PET-OMAD-S (machine-learned potential) predicts that monoclinic CaSc₂In₃ [P2/m, no. 10] has a volume of 23 Å3/atom.

DFT-PBEsol predicts that tetragonal Zr₄PdLi [P4/mmm, no. 123] (remark: without LO-TO splitting) has a highest optical phonon frequency at Γ of 370 cm⁻¹.